orthorhombic KCu2NbSe4 (Ama2, #40), (001) biaxial strain, ε = -0.8% by MACE-MPA-0 (machine-learned potential) => energy relative to the unstrained cell 0.328 meV/atom, mean in-plane stress, positive in tension -0.243 GPa
tetragonal ordered MgS0.5Se0.5 (P-4m2, #115), (001) biaxial strain, ε = +2% by PBEsol => energy relative to the unstrained cell 2.425 meV/atom, mean in-plane stress, positive in tension 0.774 GPa